Calculated properties

GGA-PBE gives ordered ZnS0.75Te0.25 in Amm2 a lattice parameter a of 3.990 Å, a cell parameter along the b axis of 7.980 Å, a lattice constant c of 11.26 Å, a density of 4.496 g/cm3, an average nearest-neighbor distance of 2.399 Å and a mean nearest-neighbour (NN) distance of zinc for a coordination number of 4 of 2.445 Å.
LDA gives the (111) surface plane of L12 Pt3Pd (t_film = 4.6 Å) a workfunction of 5.89 eV.
LDA gives an atomically thin sheet of Bi2SSeTe an effective mass of electrons of 0.10 m_0.
LDA predicts that the (110) surface plane of α-MoB (t_film = 4.4 Å) has a workfunction of 5.05 eV.